wurtzite gallium nitride, As(N)–Vac(Ga) pair, net spin 1 μB at charge -2 and 0 μB at charge -3
functional: DD-r2SCAN
mass-weighted displacement ΔQ between charge states -2 and -3: 1.81 amu^½ Å
ΔR_max between charge states -2 and -3: 0.18 Å

wurtzite aluminum nitride, N(Al) center, net spin 0 μB at charge 0 and 1 μB at charge -1, in a metastable form at charge 0
functional: HISS
mass-weighted displacement ΔQ between charge states 0 and -1: 1.96 amu^½ Å
ΔR_max between charge states 0 and -1: 0.24 Å

monoclinic hafnia [P2_1/c], B(i) center, net spin 0 μB at charge -1 and 1 μB at charge -2
functional: DFT (r2SCAN)
remark: one charge is never the lowest (negative U)
mass-weighted displacement ΔQ between charge states -1 and -2: 3.49 amu^½ Å
ΔR_max between charge states -1 and -2: 0.42 Å

diamond cubic silicon, Ge(Si)–Vac(Si) pair, net spin 0 μB at charge 0 and 1 μB at charge -1, in a metastable form at charge -1
functional: DD-r2SCAN
remark: the spin is unsure
mass-weighted displacement ΔQ between charge states 0 and -1: 3.05 amu^½ Å
ΔR_max between charge states 0 and -1: 0.24 Å

beta-silicon nitride, Pd(Si) center, net spin 2 μB at charge 0 and 3 μB at charge -1
functional: HISS
remark: the spin is unsure
mass-weighted displacement ΔQ between charge states 0 and -1: 1.79 amu^½ Å
ΔR_max between charge states 0 and -1: 0.15 Å

InGaZnO4 [P2/m], vacancy of In, with its cations ordered, on the In site with 6 O neighbours at a mean 2.19 Å, net spin 2 μB at charge -1 and 1 μB at charge -2
functional: DD-r2SCAN
remark: one charge is never the lowest (negative U)
mass-weighted displacement ΔQ between charge states -1 and -2: 3.06 amu^½ Å
ΔR_max between charge states -1 and -2: 0.19 Å

near-interface O vacancy in interface model 2 of SiO2 on Si(001), 2.5 Å into the amorphous SiO2 from interface 1, at a site bonded to 2 Si
functional: hybrid DFT (HSE06)
remark: one site in one model; one charge is only metastable; this method missed its lab check; includes rebonding
mass-weighted displacement ΔQ between charge states +1 and 0: 14.2 amu^½ Å

ZB indium phosphide, Ga(P) center, net spin 1 μB at charge -1 and 0 μB at charge -2
functional: DD-r2SCAN
mass-weighted displacement ΔQ between charge states -1 and -2: 3.04 amu^½ Å
ΔR_max between charge states -1 and -2: 0.12 Å

carbon [Fd-3m], Ga(C) center, net spin 2 μB at charge +1 and 1 μB at charge 0
functional: DFT (r2SCAN)
remark: one charge would lose its carrier to a band
mass-weighted displacement ΔQ between charge states +1 and 0: 0.45 amu^½ Å
ΔR_max between charge states +1 and 0: 0.04 Å

zinc-blende SiGe [F-43m], Ni on Si's site, an ordered alloy, net spin 1 μB at charge +1 and 2 μB at charge 0
functional: DD-r2SCAN
remark: the same atoms are lower as another defect; the spin is unsure
mass-weighted displacement ΔQ between charge states +1 and 0: 1.46 amu^½ Å
ΔR_max between charge states +1 and 0: 0.06 Å

monoclinic zirconium dioxide, Li(Zr) center, net spin 1 μB at charge 0 and 0 μB at charge -1
functional: hybrid DFT (HSE06)
mass-weighted displacement ΔQ between charge states 0 and -1: 2.99 amu^½ Å
ΔR_max between charge states 0 and -1: 0.30 Å

β-gallium(III) oxide [C2/m], Li(Ga) center, on the Ga site with 4 O neighbours at a mean 1.84 Å, net spin 1 μB at charge -1 and 0 μB at charge -2, in a metastable form at charge -2
functional: HISS
mass-weighted displacement ΔQ between charge states -1 and -2: 2.57 amu^½ Å
ΔR_max between charge states -1 and -2: 0.22 Å

4H-silicon carbide, P(Si)–H(i) pair, on the hexagonal site of Si, net spin 1 μB at charge +1 and 0 μB at charge 0, in a metastable form at charge +1
functional: DFT (r2SCAN)
remark: one charge is never the lowest (negative U)
mass-weighted displacement ΔQ between charge states +1 and 0: 1.32 amu^½ Å
ΔR_max between charge states +1 and 0: 0.27 Å

O vacancy near the interface of orthorhombic Hf0.5Zr0.5O2(100) on amorphous SiO2, 0.4 Å into the orthorhombic Hf0.5Zr0.5O2 from interface 2, at a site bonded to 1 Hf + 1 Zr
functional: hybrid DFT (HSE06)
remark: one site in one model; this method missed its lab check; includes rebonding
mass-weighted displacement ΔQ between charge states +2 and 0: 16.4 amu^½ Å

quartz (silica) [P3_221], F(i)–H(i) pair, net spin 1 μB at charge +1 and 0 μB at charge 0, in a metastable form at charge +1
functional: hybrid DFT (HSE06)
remark: one charge would lose its carrier to a band
mass-weighted displacement ΔQ between charge states +1 and 0: 2.64 amu^½ Å
ΔR_max between charge states +1 and 0: 0.24 Å

Si2N2O [Cmc21], vacancy of Si, net spin 1 μB at charge -1 and 0 μB at charge -2, in a metastable form at charge -2
functional: HISS
remark: one charge is never the lowest (negative U)
mass-weighted displacement ΔQ between charge states -1 and -2: 1.28 amu^½ Å
ΔR_max between charge states -1 and -2: 0.13 Å

near-interfacial V_O in an amorphous Al2O3/In3GaZn2O8 bilayer, both layers amorphous, 1.4 Å into the amorphous In3GaZn2O8 from interface 2, at a site bonded to 1 Ga + 2 In + 1 Zn
functional: hybrid DFT (HSE06)
remark: one site in one model; the glass itself may hold the carrier; not converged with the cell's size; a lower structure may be missing; this method missed its lab check; includes rebonding
mass-weighted displacement ΔQ between charge states +2 and 0: 24.4 amu^½ Å

zinc-blende GaP [F-43m], Ru on Ga's site, net spin 2 μB at charge -1 and 3 μB at charge -2
functional: HISS
remark: the spin is unsure
mass-weighted displacement ΔQ between charge states -1 and -2: 1.93 amu^½ Å
ΔR_max between charge states -1 and -2: 0.13 Å

zircon-type hafnium silicate, Vac(O) center, net spin 0 μB at charge +2 and 1 μB at charge +1
functional: DD-r2SCAN
remark: one charge is never the lowest (negative U)
mass-weighted displacement ΔQ between charge states +2 and +1: 6.95 amu^½ Å
ΔR_max between charge states +2 and +1: 0.84 Å

a Si vacancy near the interface of HfO2/SiO2 on Si0.75Ge0.25(001) strained to Si, 1.7 Å into the Si0.75Ge0.25 from interface 1, the upper (001) face of Si0.75Ge0.25 against SiO2, at a site bonded to 1 Ge + 3 Si
functional: hybrid DFT (HSE06)
remark: one site in one model; a nearby site is lower; a lower state of another sort isn't counted; includes a wider rearrangement of the stack; not converged with the cell's size; an unsure charge correction; this method missed its lab check; includes rebonding
mass-weighted displacement ΔQ between charge states 0 and -4: 13.4 amu^½ Å

zincite (zinc oxide), Vac(O)–Vac(O) pair, net spin 1 μB at charge +3 and 0 μB at charge +2
functional: hybrid DFT (HSE06)
remark: one charge is never the lowest (negative U); the pair isn't bound at some charges
mass-weighted displacement ΔQ between charge states +3 and +2: 5.73 amu^½ Å
ΔR_max between charge states +3 and +2: 0.43 Å

zincblende gallium arsenide, Ir(i) center, net spin 1 μB at charge +2 and 2 μB at charge +1
functional: HISS
remark: the spin is unsure
mass-weighted displacement ΔQ between charge states +2 and +1: 2.22 amu^½ Å
ΔR_max between charge states +2 and +1: 0.09 Å

α-aluminum oxide, Ir(Al) center, net spin 3 μB at charge +3 and 2 μB at charge +2
functional: hybrid DFT (HSE06)
mass-weighted displacement ΔQ between charge states +3 and +2: 1.02 amu^½ Å
ΔR_max between charge states +3 and +2: 0.09 Å

interstitial O near the interface of amorphous SiO2 on amorphous InGaZnO4, 1.1 Å into the amorphous InGaZnO4 from interface 2, bonded to 3 In at charge +2, bonded to 1 Ga + 2 Zn at charge -2
functional: hybrid DFT (HSE06)
remark: one site in one model; the glass itself may hold the carrier; the defect moves or rebonds away from this site; not converged with the cell's size; this method missed its lab check; includes rebonding
mass-weighted displacement ΔQ between charge states 0 and -2: 24.4 amu^½ Å

ordered Hf0.5Zr0.5O2 [Pc], Cu(Hf) center, net spin 3 μB at charge +2 and 4 μB at charge +1, in a metastable form at charge +1
functional: HISS
remark: the same atoms are lower as another defect; one charge is never the lowest (negative U)
mass-weighted displacement ΔQ between charge states +2 and +1: 2.97 amu^½ Å
ΔR_max between charge states +2 and +1: 0.26 Å